## RhSr2Si3 [Fmmm, #69]
DFT (r2SCAN) results
elastic stiffness C44: 31.2 GPa
elastic stiffness C55: 44.1 GPa
elastic stiffness C66: 31.8 GPa

## NiYbSi2 [Cmcm, #63]
DFT (r2SCAN) results
remark: metallic, and in good metals electrons carry most of the heat
electron thermal conductivity ke at 300 K (WF law): 34 W/m·K
K/μ: 1.78
longitudinal acoustic velocity: 5.21 km s⁻¹
vt: 2.95 km s⁻¹
average sound velocity: 3.28 km s⁻¹
θ_Debye: 388 K
minimum lattice thermal conductivity κ_min: 0.97 W/m·K

## Sn3InSr [Pnma, #62], Sn-119 Moessbauer spectrometry
DFT (r2SCAN) results
site-averaged isomer shift δIS (CaSnO3 or SnO2 reference): 2.47 mm/s

## RhCo2Nb8Sb4 [I-42m, #121]
DFT (r2SCAN) results
average volume of niobium atoms by Bader partitioning: 15.8 Å3
average volume of cobalt atoms by Bader partitioning: 13.7 Å3
average volume of rhodium atoms by Bader partitioning: 20.5 Å3
average volume of antimony atoms by Bader partitioning: 24.0 Å3